First-principles data

cesium potassium scandium arsenide Cs2KScAs2 in Ibam, No. 72 by r²SCAN with spin–orbit coupling → spin-splitting energy ΔE (VB) 0.00 meV, linear spin-splitting coefficient for holes 0.00 eV Å, spin-orbit-induced spin splitting in the conduction band 0.00 meV, CB spin-splitting coefficient α 0.00 eV Å